{"formula": "one Si atom on a free-standing h-BN monolayer with a single-hexagon pore (six atoms removed), each of the 6 pore-edge atoms saturated by one H", "xc": "r2SCAN+rVV10", "remark": "not checked against measurements", "further energy gain over its best ordinary site (at a site where it displaces an atom of the sheet, at coarser settings) [eV]": 0.78}